## ZnGa2P2S (Pmn21, no. 31)
r2SCAN results
formation energy: -0.7 eV/atom

## CsRb(SH)(SeH) (P2/c)
r²SCAN+rVV10 results
formation energy: -0.9 eV/atom

## Sr2Ce2O5 (Cmcm, no. 63)
r²SCANh results
formation energy: -3.4 eV/atom

## KSnIBr2 (Pnma, no. 62)
r2SCAN results
formation energy: -1.2 eV/atom